{"formula": "SrPb2Te3", "sg": "P-3m1", "case": "(11-20) surface, 11.5 Å film", "xc": "LAK", "calculated bandgap energy [eV]": 1.14}
{"formula": "ZnS (zinc(II) sulfide)", "sg": "P3m1, no. 156", "case": "Ge_{Zn} (site 1 of 8), 1 in 24", "xc": "WC", "calculated largest E_g near the Fermi energy [eV]": 1.418, "calculated occupied-unoccupied gap [eV]": 1.418, "experiment": "undoped ZnS (phase not stated): band gap = 3.6 eV (bulk)"}